Computed values

rhombohedral Ga4I7 in R-3m, rhombohedral / PET-OMAD-S (machine-learned potential) / volume: 37.9 Å³/atom
LiCNi3 in Pm-3m / PET-OMat-S (machine-learned potential) / shear modulus (Hill average): 64.14 GPa / Young's modulus (Hill average): 170.9 GPa / elastic constant C11: 344.3 GPa / elastic constant C12: 83.01 GPa / elastic constant C44: 38.09 GPa / Poisson's ratio (Hill average): 0.333
WC-type VN / r2SCAN (remark: doubtful: it includes the strain energy of another functional's geometry) / energy relative to the rocksalt structure: -204.5 meV/atom
cubic Li2Y in Fd-3m, cubic / PET-OMat-S (machine-learned potential) / energy of formation: 0.11 eV/atom
RuNi in R-3m, +3% biaxial strain in the (0001) plane, other dimensions held / r2SCAN / density of states within about 0.2 eV of the Fermi level: 1.300 states/eV per atom / mean Fermi velocity: 3.856 10⁵ m/s / energy relative to the unstrained cell: 42.00 meV/atom / mean in-plane stress, positive in tension: 17.27 GPa
monoclinic BaZrAl8 in C2/m, monoclinic, uniaxially strained by +1.2% along [010] / MACE-MPA-0 (machine-learned potential) / energy relative to the unstrained cell: 0.520 meV/atom / uniaxial stress, positive in tension: 0.646 GPa
tetragonal Cs2PbSnCl6 in P4/mmm, tetragonal, keeping the Cs2PbSnBr6 lattice / PBE / mean distance to the nearest neighbour: 3.198 Å / mean distance from the Cl site to its 2 nearest neighbours: 2.981 Å
monoclinic MnFe2 in C2/m, monoclinic, uniaxially strained by +2.4% along [001] / MEAM (force field) / volume: 12.1 Å³/atom